We ran PBEsol on the band of the O-H stretch of OH bonded to Hf (the highest in wavenumber of 3 such; one mode per cell) at the reacting site after the step O-HfCl(OH)2* + H2O → O-Hf(OH)3* + HCl (earlier: HfCl4 binds at O-H and loses Cl as HCl, then H2O replaces the grafted group's Cl with OH, releasing HCl (twice)) on alpha-cristobalite SiO2 (101) surface carrying 4.9 × 10¹⁴ single silanols/cm² (1.6 nm² cell) (remark: not checked against measurements; the product may have lower forms) and found that its infrared intensity I⊥ (per cell, field perpendicular to the surface plane) is 110 km/mol.